First-principles data

At the HSE level, Ti<sub>3</sub>InC<sub>2</sub> MAX phase shows a density of states within about 0.4 eV of the Fermi level of 0.221 states/eV per atom.
At the HSE level, WOCl<sub>3</sub> (space group No. 63) shows a density of states within about 0.4 eV of the Fermi level of 0.524 states/eV per atom.
At the r2SCAN+SOC level, HfTi5Mo2Ga4 (space group C2/m) shows a density of states within about 0.4 eV of the Fermi level of 0.523 states/eV per atom.
At the HSE level, WRu<sub>3</sub>AlGa (space group No. 139) shows a density of states within about 0.4 eV of the Fermi level of 0.342 states/eV per atom and a highest zone-centre vibration of the computed cell of 335.2 cm⁻¹.
According to HSEsol, Hf<sub>3</sub>Ni<sub>6</sub>Zn<sub>2</sub>Ga (space group No. 71) has a density of states within about 0.4 eV of the Fermi level of 0.477 states/eV per atom.
At the GGA-PBEsol level, InGe<sub>2</sub> (space group No. 12) shows a density of states within about 0.4 eV of the Fermi level of 0.449 states/eV per atom.
At the rev-vdW-DF2 level, Al<sub>3</sub>N<sub>2</sub>As (space group No. 156) (on the lattice of Ga3N2As) shows a density of states within about 0.4 eV of the Fermi level of 0.191 states/eV per atom.
At the GGA-PBEsol level, Cu<sub>2</sub>Au<sub>2</sub>Ag (space group No. 15) shows a density of states within about 0.4 eV of the Fermi level of 0.276 states/eV per atom, a shear modulus (Hill average) of 30.15 GPa, a Young's modulus (Hill average) of 85.05 GPa, a highest zone-centre vibration of the computed cell of 212.5 cm⁻¹, an energy of mixing from Au4Ag and Cu4Ag in the Immm structure of -22.66 meV/atom and a Poisson's ratio (Hill average) of 0.410.